| Formula | System | Method | Remark | Result |
|---|---|---|---|---|
| adsorbed O3 on a hydroxylated monoclinic HfO2(-111) slab with 2.3 terminal OH, 2.3 bridging OH and 2.3 H2O per square nanometre | adsorbed as the whole molecule, 0.76 per square nanometre | r2SCAN+rVV10 | - | minimum O-Hf distance between adsorbate O and surface Hf 2.35 angstrom; largest Δr(O–O) upon adsorption 0.048 angstrom |
| wurtzite AlN with Lu on 50% of the cation sites | stress-free, one quasi-random Al24Lu24N48 cell | HSE | the same calculation in r2SCAN+rVV10 missed its lab check | ε∞ (E ⊥ c) 4.99; electronic dielectric constant along [0001] 5.23 |
| bare (0001) face of ruthenium | bis(cyclopentadienyl)dihydridomolybdenum adsorbed, in-plane cell area 1.01 nm², pressure of the gas 10 Pa | transition-state theory on rev-vdW-DF2//r2SCAN+rVV10 | this method missed its lab check on desorption; crowded by its periodic images; the adsorbed molecule has a nearly broken bond | log10(θ) at adsorption-desorption equilibrium for the intact molecule, 250 °C, reactions ignored 0.0 |
| SiO2-capped Si0.75Ge0.25(001) pseudomorphically strained to silicon | O atom (bonded to 2 Si at 1.61 to 1.67 Å with an angle of 130°; 3.5 Å from the defect's centre; 1.3 Å into the amorphous SiO2 from the interface) at an O vacancy with added F (charge 0; spin moment 1 μB; 3.8 Å into the amorphous SiO2 from the interface) in a stack | HSE06 ΔSCF | atoms' shifts narrowly missed their lab check; one small model of the interface; the alloy is an ordered stand-in; the mean of any spin-split line | ΔBE(O 1s) vs. the interior mean of defect-free amorphous SiO2 -1.08 eV |